| crystal | symmetry | method | cell volume per atom [A^3/atom] |
|---|---|---|---|
| Sc2C | P-3m1 | DFT-PBE | 18.0 |